[r²SCAN] MgCo6P4 (space group P-6m2): density of states within about 0.4 eV of the Fermi level = 0.530 states/eV per atom
[r²SCAN] orthorhombic Ba2Cu3LaO7, at 7.5 GPa: density of states within about 0.4 eV of the Fermi level = 0.263 states/eV per atom
[GGA-PBEsol] Al10NbW (space group #149) (remark: doubtful): density of states within about 0.4 eV of the Fermi level = 0.305 states/eV per atom
[GFN1-xTB (tight binding)] Mo3ReS8 (space group #44), +5.4% shear strain between [001] and [010]: density of states within about 0.4 eV of the Fermi level = 0.239 states/eV per atom
[GGA-PBEsol] Ti3WGe3Si5 (space group P2): density of states within about 0.4 eV of the Fermi level = 0.330 states/eV per atom
[GGA-PBEsol] ordered Hf0.25Zr0.25Ti0.5GeSi (space group #21), +1.5% uniaxial strain along [010], other dimensions held: density of states within about 0.4 eV of the Fermi level = 0.365 states/eV per atom, energy relative to the unstrained cell = 3.467 meV/atom, uniaxial stress, positive in tension = 5.178 GPa
[DFT-LDA] Nb3O8Ti (space group #65), -3% uniaxial strain along [010]: density of states within about 0.4 eV of the Fermi level = 0.582 states/eV per atom
[DFT-LDA] Hf3Nb4C3N4 (space group Cm), +1% uniaxial strain along [010]: density of states within about 0.4 eV of the Fermi level = 0.335 states/eV per atom